RhPtAl2 (No. 123) by HSE06 (remark: doubtful: it includes the strain energy of another functional's geometry) -> excess enthalpy over a mechanical mixture of Pm-3m RhAl and Pm-3m PtAl -9.363 meV/atom